Computed values

| Compound | Symmetry | Method | Result |
|---|---|---|---|
| SrB2O4 | Pbcn | HSE06 hybrid DFT | calculated band gap 6.83 eV |
| roubaultite (Cu2U3O8(CO3)2(OH)2·4H2O) | - | r2SCAN+rVV10 shifted to the HSE06 gap | onset of direct absorption at 1 per μm 3.95 eV; calculated onset above band gap 0.07 eV; onset of direct absorption at 10 per μm 4.63 eV; direct absorption at 589 nm 0.00 per μm; efficiency of an ideal solar cell 0.5 μm thick by direct absorption 0.0 % |